Computed values

CoCuGa2 (space group Pmn2_1) by r2SCAN meta-GGA (remark: doubtful: it includes the strain energy of another functional's geometry) → formation enthalpy -0.05 eV atom⁻¹
Mn3PtNi2Sb3 (space group P3m1) by r2SCAN meta-GGA (remark: doubtful: it includes the strain energy of another functional's geometry) → formation enthalpy -0.45 eV atom⁻¹
GeTa2C2Sn (space group P3m1) by DFT (PBEsol) (remark: doubtful: it includes the strain energy of another functional's geometry) → formation enthalpy 0.40 eV atom⁻¹
ordered Ge0.125Si0.875C (space group Cm) by DFT (PBEsol) → formation enthalpy -0.19 eV atom⁻¹
CaKO6TaZr (space group F-43m) by AM05 → formation enthalpy -3.09 eV atom⁻¹
AlInO3 (space group Cm) by r2SCAN meta-GGA → formation enthalpy -2.46 eV atom⁻¹
GaPt7 (space group Fm-3m) by r2SCAN meta-GGA (remark: doubtful: it includes the strain energy of another functional's geometry) → formation enthalpy -0.23 eV atom⁻¹
HfN2V (space group P-6m2) by SCAN (remark: doubtful: it includes the strain energy of another functional's geometry) → formation enthalpy -1.44 eV atom⁻¹
ordered Ba0.5Sr0.5SnS3 (space group P-6m2) by DFT-LDA (remark: doubtful: it includes the strain energy of another functional's geometry) → formation enthalpy -1.10 eV atom⁻¹
IrNbO8W2 (space group Cmmm) by DFT (PBE) → formation enthalpy -1.81 eV atom⁻¹
AlGa6P7 (space group R3m) by revPBE+D3(BJ) → formation enthalpy -0.43 eV atom⁻¹
Al2CuNi (space group P4/mmm) by DFT (PBE) → formation enthalpy -0.44 eV atom⁻¹
pyrochlore calcium pyrotantalate by revTPSS → formation enthalpy -3.01 eV atom⁻¹
Al2As2GaSb (space group P3m1) by DFT (PBEsol) → formation enthalpy -0.26 eV atom⁻¹
ordered GeSTe0.5Se0.5 (space group P3m1) by r2SCAN meta-GGA (remark: doubtful: it includes the strain energy of another functional's geometry) → formation enthalpy -0.08 eV atom⁻¹
BiGeSb3Te7 (space group P3m1) by MS2 (remark: doubtful: it includes the strain energy of another functional's geometry) → formation enthalpy -0.09 eV atom⁻¹
CoLi2MnP2 (space group P-4m2) by DFT (PBE) → formation enthalpy -0.69 eV atom⁻¹
ordered PbZr0.5Ti0.5O3 (space group Pmm2) by DFT (PBE) (remark: doubtful: it includes the strain energy of another functional's geometry) → formation enthalpy -2.37 eV atom⁻¹
BInNSb (space group Cm) by rev-vdW-DF2 (remark: doubtful: it includes the strain energy of another functional's geometry) → formation enthalpy 0.38 eV atom⁻¹
N2NbV (space group P3m1) by DFT (PBE) → formation enthalpy -0.77 eV atom⁻¹
O8Pb6Si (space group P6_3mc) by DFT (PBE) (remark: doubtful: it includes the strain energy of another functional's geometry) → formation enthalpy -1.43 eV atom⁻¹
wurtzite silicon carbide, started as wurtzite by vdW-DF-cx (remark: doubtful: it includes the strain energy of another functional's geometry) → formation enthalpy -0.24 eV atom⁻¹ [lab value: SiC (β, cubic, F-43m): formation enthalpy -65.3 kJ/mol (298 K)]
Ni2SbTe2 (space group P6_3/mmc) by rev-vdW-DF2 → formation enthalpy -0.28 eV atom⁻¹
InIr4Zr (space group F-43m) by DFT-LDA → formation enthalpy -0.32 eV atom⁻¹